r2SCAN-D4//ωB97X-D3(BJ) gives gaseous IrOF3 (name: trifluorooxoiridium) (remark: not checked against measurements) an ionization energy without geometry relaxation of 11.19 eV, an ionization energy (adiabatic) of 11.05 eV and a vertical first electron affinity of 2.99 eV.
DD-RSH-CAM predicts that a Ti interstitial defect (Ti_i) in wurtzite CdSe (remark: a lower state may be missing; this method missed its lab check on levels) has a full width at half maximum of the emission band at 300 K for electron capture at charge +3 of 0.34 eV.
ωB97M-V//r2SCAN+rVV10 gives the reaction Zr(Me2amd)* + F* + H(Me2amd)(g) → Zr(Me2amd)2* + HF(g) (Me2amd = N,N'-dimethylacetamidinate) at a top Zr atom (originally bonded to 6 F) on β-ZrF4(100) (1.54 nm² cell) (remark: not checked against measurements; a state may be metastable) a ΔE of ligand uptake of 0.26 eV.
HSE06 (relaxed in HSE06) gives oxygen vacancy (V_O) in amorphous indium zinc oxide with In:Zn = 5:1 (174-atom sample no. 3) (remark: a learned potential made the glass; not checked against measurements; the RPA puts such levels lower in energy; corrected for the glass's own relaxation) a CTL (+2/0) depth from the CBM, most stable site at each charge of -0.59 eV.
optB88-vdW//rev-vdW-DF2 gives the elementary step AlClI2* → AlI2* + Cl* on the Al-terminated (110) surface of γ-TiAl (remark: the same calculation in rev-vdW-DF2 missed its lab check) an E_a from the adsorbed reactant of 0.15 eV and an E_TS relative to the gas-phase reactant of -2.06 eV.
LAK + Boltzmann transport with a constant mean free path gives ZrMoSi (space group Pnma, No. 62) (r2SCAN structure, axes b < a < c) (remark: not checked against measurements) an orbital magnetoresistance with the field perpendicular to the current (three-axis average, field × mean free path = 100 T nm) of 3.2 %, an orbital magnetoresistance with the field perpendicular to the current (three-axis average, field × mean free path = 1000 T nm) of 83 %, a longitudinal Lorentz-force magnetoresistance Δρ/ρ_0 (three-axis mean, B × mean free path = 100 T nm) of 1.3 % and a longitudinal Lorentz-force magnetoresistance Δρ/ρ_0 (three-axis mean, B × mean free path = 1000 T nm) of 26 %.
scalar-relativistic r2SCAN gives an isolated pair of neutral In and Ba atoms (lowest electronic state found, spin-unrestricted) a N_α − N_β at R = 2.8 Å of 3.
PBE0-D3(BJ)//ωB97X-D3(BJ) gives the gas-phase ion-pair formation e⁻ + Co(SiCl3)(CO)4 → Co(SiCl3)(CO)3⁻ + CO⁺ + e⁻ (remark: not checked against measurements; the double hybrid and the other functionals disagree) a thermochemical threshold at 0 K of 12.61 eV.
LAK on r2SCAN geometries gives a Zn atom (neighbours O at 1.88, 1.88 and 1.90 Å; nearest metal Zn at 2.80 Å; 1.69 Å from the defect) at an O vacancy holding one H (charge 0; as H on metal; the missing O was bonded to 1 Ga and 3 Zn; nearest metals Zn at 1.6 Å, Zn at 1.7 Å, Zn at 1.8 Å, Zn at 3.5 Å and Zn at 3.5 Å) in amorphous indium gallium zinc oxide with an atomic ratio of In:Ga:Zn = 1:3:6 (remark: not checked against measurements; a learned potential made the glass; the isotropic part lacks core polarization; this form is never the stable one in HSE06) a zinc-67 isotropic hyperfine constant of -20.1 MHz, a principal ⁶⁷Zn hyperfine coupling constant of smallest magnitude of -13.1 MHz, a ⁶⁷Zn hyperfine coupling A_yy (intermediate-magnitude principal value) of -22.3 MHz and a principal ⁶⁷Zn hyperfine coupling constant of largest magnitude of -24.8 MHz.
transition-state theory on HSE06-D3(BJ)//r2SCAN+rVV10 predicts that the etch step (*Si)SiF3 → *SiF + SiF2(g) (SiF2 leaving; once the site has reacted with 2 F2) on Si(100)-(2×1):F with one F on each dimer atom (1.18 nm² cell) (remark: r2SCAN+rVV10 missed its lab check on barriers; the products lie above the transition state) has a log10 of the rate coefficient for barrier crossing in s⁻¹ at 25 °C of -24.1, a log10 of the rate coefficient for barrier crossing in s⁻¹ at 250 °C of -8.1 and a log10 of the rate coefficient for barrier crossing in s⁻¹ at 600 °C of 0.4.
r2SCAN+rVV10 predicts that polar orthorhombic HfO2 (space group Pca2_1) with 6.25% of the cations replaced by La and 3.12% by Mo (stress-free, one quasi-random Hf29La2MoO64 cell) has a mean static dielectric constant at fixed strain of 23.8, a long-axis (a) static dielectric constant, strain-clamped of 20.5, a static dielectric constant along b at fixed strain of 26.2 and a static dielectric constant along the polar c axis at fixed strain of 24.6.
B2GP-PLYP-D3(BJ)//ωB97X-D3(BJ) predicts that the gas-phase electron-impact dissociative ionization AcOH + e⁻ → H⁺ + CH2C(O)OH + 2e⁻ (parent molecule: acetic acid) (remark: this method's mean absolute error is over its lab check's limit) has a thermochemical threshold at 0 K of 17.69 eV.
r2SCAN+rVV10 predicts that wurtzite Al0.67Sc0.33N with Ti on 4.17% of the cation sites and C on 4.17% of the anion sites (stress-free, one quasi-random Al30Sc16Ti2C2N46 cell, single domain) has an e33^clamped-ion of -0.51 C/m2, an internal-strain contribution to the piezoelectric constant e33 of 3.20 C/m2 and a C33 at fixed internal atomic coordinates of 355 GPa.
hybrid DFT (HSE06) predicts that an intact Zn–O bond close to the interface between amorphous SiO2 and the amorphous InGaZnO4 beneath it (model 2) (0.1 Å into the amorphous SiO2 from interface 1, total charge 0, reaction: Zn-O + HF → Zn-F + H-O) (remark: one path at one site in one model; an end point may not be fully relaxed; may include a change elsewhere in the stack; not checked against measurements) has an E_a,fwd of 0.56 eV, a backward barrier of 0.99 eV and a reaction energy of -0.43 eV.
r2SCAN ΔSCF predicts that a Zn atom (neighbours O at 1.91, 1.92, 1.98 and 2.07 Å; nearest metal Zn at 2.98 Å) in amorphous indium gallium zinc oxide with an atomic ratio of In:Ga:Zn = 3:1:1 (defect-free, quenched sample 1) (remark: not checked against measurements; a learned potential made the glass) has a Zn 2p XPS binding energy shift vs. the mean over Zn atoms in the defect-free film of -0.15 eV.
rev-vdW-DF2//r2SCAN+rVV10 predicts that the etch step (*O)3Si(CH3) + HCl(g) → (*O)2SiCl(CH3) + *OH (HCl breaking the Si-O back bond) on α-cristobalite SiO2(101) with 4.9 single silanols per nm² (1.63 nm² cell) (remark: r2SCAN+rVV10 missed its lab check on barriers) has an activation energy from the adsorbed state of 1.70 eV, a transition-state energy minus the sum of the isolated reactant energies of 1.25 eV and a backward barrier of 1.11 eV.
ωB97M-V/C-PCM//B3LYP-D4 gives the reaction [Al(OH)3–OSi(OH)3]⁻(aq) + HF(aq) (Al–O cleavage, Al silicate cluster model) (3 further explicit waters, etchant at 1 mol/L, a path on which the metal first binds the new group) (remark: this method missed its lab check; the change with temperature is unreliable; the metal has fewer neighbors than in many solids, so may react far more easily than its film; the metal may hold too few waters; ωB97M-V's barriers on metals are below measured ones; forms with a further bridge, which can be much lower, were left out) a log10 of the reaction rate per bond in 1/s from the Eyring equation at 80 °C with 1 M etchant of 2.7.
CCSD(T)//ωB97X-D3(BJ) gives the reaction AlF(OH)2(g) + e⁻ → AlF(OH)⁻(g) + OH(g) (remark: not checked against measurements) a thermochemical threshold at 0 K of 3.83 eV.
B3LYP-D4/C-PCM predicts that Sn(OH)3–OSi(OH)3 in aqueous solution (before any attack on the bond shown by the dash) has a tin–oxygen separation along the bond to the leaving group of 1.978 Å.
a mean-field microkinetic model on rev-vdW-DF2 (worse than guessing on published processes) gives thermal ALD of ruthenium by successive exposures of Ru(0001) to Ru(acac)2(CO)2, O2 and H2 (doses: 10 Pa for 2 s then 100 Pa for 10 s then 100 Pa for 10 s, with 5 s purges, acac: acetylacetonate) (remark: this model missed its lab check; the model has no sink for the precursor's carbon, so any that stays limits growth; self-limited growth) a net growth per cycle of ruthenium at a deposition temperature of 100 °C of 1.3 atoms/nm², a net growth per cycle of ruthenium at a deposition temperature of 200 °C of 1.7 atoms/nm², a net growth per cycle of ruthenium at a deposition temperature of 300 °C of 2.0 atoms/nm² and a net growth per cycle of ruthenium at a deposition temperature of 400 °C of 2.1 atoms/nm².
r2SCAN+rVV10 gives a free-standing (112) film of 8 cation layers cut from tetragonal (P42/nmc) ZrO2 (indexed on a 3.6 × 3.6 × 5.2 Å cell, 2×1 cell, bare) (remark: not checked against measurements; it may have no barrier to the lower form; only metastable) an average cation Bader charge in cation layer 1 from the surface (averaged over both surfaces) of 2.60 e, an average cation Bader charge in cation layer 2 from the surface (averaged over both surfaces) of 2.66 e, an average cation Bader charge in cation layer 3 from the surface (averaged over both surfaces) of 2.69 e and an average cation Bader charge in cation layer 4 from the surface (averaged over both surfaces) of 2.69 e.
r2SCAN+rVV10 gives a freestanding rutile-type SnO2 (P42/mnm) nanosheet with (001) faces and a thickness of 11 cation layers (bare) (remark: not checked against measurements) a cation sublattice layer spacing L1–L2 (L1 at the surface, both faces averaged) of 1.278 Å, a cation sublattice layer spacing L2–L3 (L1 at the surface, both faces averaged) of 1.799 Å, a cation sublattice layer spacing L3–L4 (L1 at the surface, both faces averaged) of 1.502 Å, a cation sublattice layer spacing L4–L5 (L1 at the surface, both faces averaged) of 1.653 Å and a cation sublattice layer spacing L5–L6 (L1 at the surface, both faces averaged) of 1.587 Å.
LAK on r2SCAN geometries gives an O atom (bonded to 2 Ga and 1 Zn; 3.49 Å from the defect) at an O vacancy holding one H (charge +1; as H on metal; the missing O was bonded to 2 In and 2 Zn; nearest metals Zn at 1.8 Å, Zn at 1.9 Å, In at 2.2 Å, In at 2.6 Å and Ga at 3.4 Å) in amorphous In-Ga-Zn oxide (In:Ga:Zn = 2:1:2) (remark: such values missed their lab check; a learned potential made the glass) a ¹⁷O quadrupole coupling constant (C_Q) of 3.59 MHz.
r2SCAN+rVV10 gives the 180° polarization domain wall on (21-30) in wurtzite-structure Al0.750Sc0.250N (an IDB* with a kink every 2½ cells, whose step moves those kinks, one random arrangement of 216 sites) (remark: not checked against measurements) a domain wall formation energy (DWE) of 238 mJ/m².
DLPNO-CCSD(T)/CBS//B3LYP-D4 plus ωB97M-V/SMD solvation predicts that the aqueous cleavage of the Ga-P bond of Ga(OH)2(H2O)-PH2 (a cluster model of GaP) by acid hydrolysis with H3O⁺ (no further explicit waters, etchant at 1 mol/L, hydrolysis) (remark: this method missed its lab check; the metal has fewer neighbors than in many solids, so may react far more easily than its film; the metal may hold too few waters; with so few waters the separated reactants lie too high, so the etchant seems too reactive; ωB97M-V's barriers on metals are below measured ones) has a Gibbs free energy barrier at 25 °C (largest rise from the reactants or any preceding minimum) of 86.3 kJ mol⁻¹ and a log10 of the reaction rate per bond in 1/s from the Eyring equation at 25 °C with 1 M etchant of -2.3.
HSE06 on r2SCAN geometries predicts that an Cu atom dissolved interstitially in amorphous Ta2O5 (charge +2, mean over cells) (remark: not checked against measurements; a learned potential made the glass) has an effective migration barrier over 10 Å, measured from the lowest site of 1.63 eV.
DFT (r2SCAN) predicts that an O-on-P substitution (O_P) in zinc-blende InP (net spin 0 μB at charge +1 and 1 μB at charge 0) has a mass-weighted lattice relaxation ΔQ between the +1 and 0 charge states of 1.30 amu^½ Å and a max. atomic displacement, +1/0 of 0.05 Å.
ωB97M-V//ωB97X-D3(BJ) predicts that the gas-phase dissociative electron attachment e⁻ + AlMe2(CH2SiMe3) → AlMe2⁻ + CH2SiMe3 (remark: not checked against measurements) has a thermochemical threshold at 0 K of 2.79 eV.
hybrid DFT (HSE06) gives an O vacancy with added H near the interface of amorphous HfO2 on amorphous InGaZnO4 (5.7 Å into the amorphous HfO2 from interface 1) (remark: one site in one model) a net spin polarization N↑ − N↓ in charge state +2 of 1 μ_B, a nearest-neighbor distance of the H atom, to Hf, charge state +2 of 2.303 Å, an IAO charge of the H atom, charge state +2 of -0.02 e and a Hirshfeld spin moment of the H atom carrying the most spin, charge state +2 of 0.33 μ_B.
RPBE//rev-vdW-DF2 predicts that C2H2* on Al/Sc-terminated Al3Sc(111) (remark: the same calculation in rev-vdW-DF2 missed its lab check) has an adsorption energy, with more negative values meaning stronger binding of -1.71 eV and a formation energy (reference species: CH4(g), H2(g)) of 2.83 eV.
DFT (r2SCAN) gives an In atom (neighbours O at 2.05, 2.07, 2.09 and 2.13 Å; nearest metal In at 3.11 Å; 2.18 Å from the defect) at an O vacancy (charge +1; the missing O was bonded to 3 In; nearest metals In at 2.2 Å, In at 2.2 Å, In at 2.4 Å, Zn at 3.2 Å and Zn at 3.4 Å) in amorphous In-Zn-O with In:Zn = 1:1 (remark: a learned potential made the glass; it may ionize in a larger cell; this form is never the stable one in HSE06) a s-channel spin population in the atom's projector augmented-wave sphere of 0.038 electrons, a p spin population ρ_p inside the atom's PAW sphere of 0.030 electrons and a local d spin magnetization in the PAW sphere of 0.012 electrons.
DFT (r2SCAN) gives dissolved Mo in RuTi (space group Pm-3m) (rich limits set by the pure elements or spontaneous vacancies, ignoring other compounds) (remark: this method missed its lab check) an equilibrium activation energy Q for diffusion via Ti vacancies in the Ru-rich limit, measured from its lowest-energy site of 5.10 eV and an equilibrium activation energy Q for diffusion via Ti vacancies in the Ti-rich limit, measured from its lowest-energy site of 9.51 eV.